First-principles data

Within DFT-r2SCAN, SrAuTeO6 (space group C2) is found to have a density-of-states mass of conduction electrons of 12 m_0, an effective density of states in the conduction band at 300 K of 1e+21 cm^-3, an energy separation to the next conduction band of the same spin of 0.41 eV, a hole effective mass of 23 m_0, a valence band DOS mass of 13 m_0 and a hole effective density of states (Nv) at 300 K of 1.2e+21 cm^-3.
VCoNiS4 (space group Imma) was studied in DFT-r2SCAN, where its (ρλ)_max (worst transport axis) equals 29.2 ×10⁻¹⁶ Ω m² and its transport spin polarization equals -3 %.
C16H15N5O (space group P-1) was studied in r2SCAN+rVV10, where its C 2p PDOS per atom integrated over occupied states equals 2.8, its occupied C 2p band center relative to the valence band maximum equals -5.41 eV, its H 1s PDOS per atom integrated over occupied states equals 0.7, its occupied H 1s band center relative to the valence band maximum equals -6.16 eV, its O 2p PDOS per atom integrated over occupied states equals 4.7 and its occupied O 2p band center relative to the valence band maximum equals -3.66 eV.
C17H8F3N5 (space group P-1) was studied in r2SCAN+rVV10 shifted to the HSE06 gap, where its refractive index (589 nm, 33° from c) equals 0.35, its refractive index n at 19° from [100] (λ = 589 nm) equals 1.35 and its real part of the refractive index at 589 nm with the electric field 41° off the b axis equals 2.08.